compound; symmetry; case; method; remark; result
free-standing (001) slab of polar orthorhombic (Pca21) Hf0.5Zr0.5O2 with 6 cation layers; -; P along c, Hf and Zr in alternate planes, 1×2 periodicity, 2 OH⁻ on the positive polar surface and 2 H⁺ on the negative polar surface, doping 2 Sc_Hf and 1 V_O per 53 Å², dopant sites in the top cation layer of the positive polar surface; r2SCAN+rVV10; "not checked against measurements; includes a lasting rearrangement of the host"; "average change in bond vectors upon doping, cation layer 1 counted from the polarization-positive face 0.47 Å; average change in bond vectors upon doping, cation layer 2 counted from the polarization-positive face 0.14 Å; average change in bond vectors upon doping, cation layer 3 counted from the polarization-positive face 0.06 Å; average change in bond vectors upon doping, cation layer 4 counted from the polarization-positive face 0.02 Å; average change in bond vectors upon doping, cation layer 5 counted from the polarization-positive face 0.01 Å; average change in bond vectors upon doping, cation layer 6 counted from the polarization-positive face 0.00 Å"
gas-phase protolysis Pt(CH3)3Cp + CH3OH → Pt(CH3O)(CH3)3 + CpH; -; -; ωB97X-D3(BJ); -; "entropy change of the reaction at 298 K and 1 bar 14.0 J/(mol K); ZPE correction to ΔH_rxn -3.3 kJ mol⁻¹"
zinc-blende ZnTe; -; Pb-for-Zn substitution; G₀W₀@r2SCAN + r2SCAN+rVV10 relaxation energies; "spin-orbit coupling matters here, and is left out; a charge may not be stable; not converged with the cell's size; not checked against measurements"; ε(+/2+) − E_v 0.21 eV
monoclinic HfO2; P21/c; F on O's site next to Nb on Hf's site, charge 0, spin 1, on the O site with 3 Hf at a mean 2.08 Å, about C1 symmetry, nucleus: O with 3 Hf at 2.13 to 2.21 Å and 1 Nb at 2.20 Å, 2.2 Å from the atom with the most spin; r2SCAN on HSE06 geometries; -; "C_Q(¹⁷O) -0.67 MHz; spin-up minus spin-down electron count in the atom's Voronoi cell 0.067 electrons"
non-crystalline Ir30Ta45N25; -; prepared by the melt-quenching technique; r2SCAN on PBEsol geometries; a learned potential made the glass; "approximate Ir contribution to the projected density of states at the Fermi level 38 %; approximate Ta contribution to the projected density of states at the Fermi level 58 %; approximate N contribution to the projected density of states at the Fermi level 4 %"
reaction in water in which HF and H3O⁺ jointly split the Sn–N bond of a SnF3-NHSn(OH)3 cluster mimicking an oxidized tin nitride surface; -; with 3 extra waters treated explicitly, 1 mol L⁻¹ preassembled etchant, metal first coordinates the incoming group; r2SCAN-D4/SMD//B3LYP-D4; "this method missed its lab check; includes the metal's uptake of water; the metal may hold too few waters; forms with a further bridge, which can be much lower, were left out"; "Gibbs energy change ΔG for forming the prereaction complex from the separated reactants at 25 °C -192.4 kJ mol⁻¹; G_rel of the 1st TS (Sn–F formation with 2-fold H transfer, 25 °C, separated reactants as reference) -141.7 kJ mol⁻¹; intermediate free energy referenced to the free reactants (bond not yet broken, entering group other than water bonded to the metal, 25 °C) -220.0 kJ mol⁻¹; relative Gibbs energy of TS2 (Sn-N cleavage and H transfer, 25 °C, separated reactants = 0) -129.6 kJ mol⁻¹; relative Gibbs energy of the post-reaction complex (25 °C, separated reactants as zero) -256.4 kJ mol⁻¹"
amorphous indium-gallium oxide (1:5 In:Ga); -; "O atom (bonded to 3 Ga; 3.65 Å from the defect) at interstitial H (charge -1; as H on metal; nearest metals Ga at 1.5 Å, Ga at 2.7 Å, Ga at 2.9 Å, In at 3.2 Å and Ga at 3.3 Å)"; r²SCAN; "such values missed their lab check; a learned potential made the glass; usually not the lowest form at this charge; includes a lasting rearrangement of the glass"; "C_Q(¹⁷O) 5.71 MHz; EFG asymmetry parameter η 0.18"
Ge4SeS3; P-1; C on S's site, an ordered alloy, on the 2i site with 3 Ge neighbours at a mean 2.43 Å; HSE; "a charge may not be stable; a further charge may be stable"; maximum stable charge state, q_max 4 e
bare zinc-blende ZnS(110); -; Hf atom (bonded to 4 Cl, and to 2 S and Zn of the surface) of intact adsorbed HfCl4, coverage = 0.82/nm2; r2SCAN on r2SCAN+rVV10 geometries; less sure, as electrons probably drifted into a level that the hole pulls down; "QTAIM charge of Hf in the presence of the core hole, including the hole's charge 2.30 e; change in adsorbate Bader electron population from the ground state to the core-hole state (overestimates electron transfer) 0.38"
InP; No. 216; Be_In at the In core of the Lomer edge dislocation, Burgers vector 1/2⟨110⟩, line along ⟨110⟩, glide plane (001), core structure: 5/7 ring, one defect per 16.7 Å of line; r²SCAN; the crystal between the cell's cores is strongly sheared; "nearest-neighbor distance of Be in bulk, q = -1 2.26 Å; Lowdin charge of Be, bulk defect in charge state -1 1.37 e"
Ir(111)-(2×2) with 0.25 ML of O in fcc sites; -; "O atom (bonded to H and C; donating an H bond to O) of intact adsorbed EtCOOH, coverage = 0.98/nm2"; PBEsol ΔSCF on r2SCAN+rVV10 geometries; "its lab check passed, but had no case like this; at best metastable, as a reacted form is lower"; O 1s binding energy (referenced to the Fermi level, calibrated to one measured line) 533.11 eV
Rh; No. 225; cleavage fracture on a (111) plane decorated with S_Rh substitutional defects, S areal density 4.0 nm⁻², i.e. 1 per 4 in-plane primitive cells, uncharged cell, interlayer spacing 2.19 Å at the cut; RPBE on rescaled r2SCAN geometries; "not checked against measurements; may be of another magnetic state"; "change in rigid work of separation per S atom relative to the pure crystal -1.48 eV; critical stress σ_c for rigid cleavage, estimated at the r²SCAN peak-stress opening 22.8 GPa; estimated change in peak cohesive stress (σ_max − σ_max,pure)/σ_max,pure at the r2SCAN peak-traction opening -23.6 %"
gas-phase reaction HfCpCl3 → HfCpCl2 + Cl; -; -; a collision-limit estimate on ωB97M(2)//PBE0-D3(BJ) with Lindemann falloff; not checked against measurements; log10 of an upper bound on the rate constant in s⁻¹ at 300 °C, in 100 Pa of N2 -28.0
Pd2Al3; No. 164; D5₁₃, tension along [10-10] with the transverse and shear stresses relaxed to zero; RPBE; the same calculation in r2SCAN missed its lab check; ideal tensile strength (ITS, first local maximum in true stress) 12.4 GPa
single Pt atom adsorbed on W(110) at a biaxial strain of −3%; -; -; RPBE; the same calculation in r2SCAN+rVV10 missed its lab check on metal adatoms; adatom adsorption energy, E_ads = E(slab+atom) − E(slab) − E(atom) -5.865 eV
one N atom on free-standing graphene with a four-atom hole (one C and its three neighbours); -; -; RPBE-D3(0) on r2SCAN+rVV10 geometries; barely checked against measurements; "binding energy E_b at the lowest-energy site (with respect to the isolated atom, positive for binding) 7.44 eV; E(adsorbed) − E(sheet) − ½E(N2), deepest site -2.41 eV; ΔE vs a pristine-sheet adatom (deepest site) -6.79 eV"